Calculated properties

Formula; Space group; Method; Remark; Result
Pd7InAs2; I4/mmm; DFT (r2SCAN); -; "n(Pd 4d) per atom summed over filled states 9.2; band center ε_4d − EF of occupied Pd states -3.19 eV; n(In 5s) per atom summed over filled states 1.2; band center ε_5s − EF of occupied In states -6.16 eV; n(In 5p) per atom summed over filled states 2.0; band center ε_5p − EF of occupied In states -3.73 eV"
Y₂TbNa₃Te₆; #12; r2SCAN+rVV10; 4f levels left out; "calculated minimum direct band gap 2.07 eV; calculated band gap with SOC 1.16 eV; calculated minimum direct band gap with spin-orbit coupling 1.94 eV"